InGaAlN3 in P21, (100) surface, 9.8 Å film; r2SCAN+D4; ionization energy: 5.54 eV
Mo₂SSe₃ in P2₁/m, ultrathin sheet, 1 ML; PBE+D3(BJ); hole mass (harmonic mean over directions): 0.662 m_e
Cd₆TeS₃Se₂ in Cm, neutral Se-site vacancy (site 2 of 2), vs. pure elements, 36 atoms/cell; DFT-r2SCAN; formation energy: 3.17 eV
D03 Fe3Ga in Fm-3m, (110) surface, 4.0 Å film; DFT-PBEsol; net magnetic moment: 1.84 μB/atom
As₄P₃I₃ in Cm; DFT (LDA) (remark: doubtful: it includes the strain energy of another functional's geometry); formation energy: 0.11 eV/atom
Cd₅S₂SeTe₂ in R3m, (112̄0) facet, d_slab = 8.7 Å; DFT-PBEsol; ionization energy: 5.54 eV
Sn₃S₅Se in Cm, ultrathin sheet, number of layers: 2; GLLB-SC; calculated smallest direct gap: 2.000 eV
In₂GaAlN₄ in Pm, neutral N-site vacancy (next to 1 Al), vs. pure elements, 32 atoms/cell; PBE+D4 (remark: doubtful: it includes the strain energy of another functional's geometry); formation energy: 2.34 eV
ZrSnGe₂O₈ in C222; DFT-PBEsol; static dielectric constant: 13.5
ScInN₂ in P3m1; HSEsol; calculated band gap: 2.46 eV
zinc-blende SiGe in F-43m; SevenNet-0 (machine-learned potential); volume: 21.9 Å³/atom
wurtzite CuCl in P63mc, (11-20) surface, 5.7 Å film; PW91; calculated smallest direct gap: 2.185 eV; vs expt.: bulk CuCl (F-43m): band gap 3.4 eV (direct)
alpha-MgH₂ in P4₂/mnm, (001) facet, d_slab = 4.5 Å; DFT-r2SCAN; ionization energy: 5.25 eV
Ta3GeSi5 in C2, (001) surface, 19.8 Å film; DFT-PBEsol; surface energy: 2.62 J/m2
bcc Li, neutral Li vacancy, vs. pure elements, 54 atoms/cell; DFT-PBEsol; formation energy: 0.56 eV; vs expt.: Li (Im-3m): vacancy formation energy 0.48 eV (high end of differing experimental values)
NbOSe in P63mc; DFT-r2SCAN; density of states within about 0.2 eV of the Fermi level: 1.211 states/eV per atom